DFT results

Ni10DySi2 [P4/nmm] was studied in DFT-r2SCAN, where its interband ε2 (3 eV) equals 12 and its interband ε2 (5 eV) equals 5.8.
Within DFT-r2SCAN, RhZnGa$_2$ [Cmcm] is found to have a field gradient Vzz (Rh) of 4.85 ×10²¹ V/m², a field gradient's asymmetry (Rh) of 0.07, a field gradient Vzz (Zn) of -7.47 ×10²¹ V/m², a field gradient's asymmetry (Zn) of 0.35, a quadrupole coupling size (Zn) of 22.0 MHz and a highest NQR line (Zn) of 6.46 MHz.
Within DFT-r2SCAN, Ca$_3$Pd$_4$Bi$_2$As$_2$ [P$\bar{3}$m1] is found to have a wavelength (dip in reflectance) of 420 nm and a reflectance (dip in reflectance) of 39 %.
ZnHSe [C2/m] was studied in r2SCAN+rVV10, where its electron mass within layers equals 0.16 m_e, its electron density of states mass equals 0.70 m_e, its effective density of conduction states at 300 K equals 1.5e+19 per cm³, its distance to the next conduction band equals 0.44 eV, its hole mass equals 0.96 m_e and its hole mass within layers equals 0.64 m_e.
Within r2SCAN+U, Na$_9$U$_3$Si$_4$O$_{20}$F$_2$ [P2/m] is found to have a net magnetic moment of 0.03 μB/atom.
Within DFT-r2SCAN, SrCaCd2F8 [I-4m2] is found to have an electron density of states mass of 0.53 m_e, an effective density of conduction states at 300 K of 9.8e+18 per cm³, a distance to the next conduction band of 3.23 eV, a hole mass of 4.0 m_e, a hole density of states mass of 12 m_e and an effective density of valence states at 300 K of 1e+21 per cm³.
SrAg$_2$GaGe [Imm2] was studied in DFT-r2SCAN, where its resistivity times mean free path along worst axis equals 19.5 ×10⁻¹⁶ Ω m².
Zr3Te4 [C2/m] was studied in r2SCAN+rVV10, where its calculated band gap with spin-orbit coupling equals 0.00 eV.